{"formula": "yttrium niobium oxide YNbO₄", "sg": "P2/c", "xc": "SevenNet-0 (machine-learned potential)", "lowest optical phonon frequency at Γ (imaginary shown as negative) [cm-1]": 121.1}
{"formula": "ordered Sn₀.₂Ge₀.₈Te", "sg": "Cm", "xc": "SevenNet-l3i5 (machine-learned potential)", "lowest optical phonon frequency at Γ (imaginary shown as negative) [cm-1]": 35.48}